Formula	System	Method	Signed vertical distance of Br above the clean slab's top atoms [Å]	Δr(Br) relative to the lattice site [Å]	Minimum Br–Ti interatomic distance [Å]	Minimum Br–Si interatomic distance [Å]	Bader charge of the bromine atom [e]	Largest host-lattice atomic displacement u$_{max}$ [Å]
substitutional Br on the Si site 4.6 Å below the Si/Ti-terminated C54-TiSi$_{2}$(131) surface	axes a < b < c	rev-vdW-DF2	-4.50	0.09	2.54	2.81	-0.72	0.42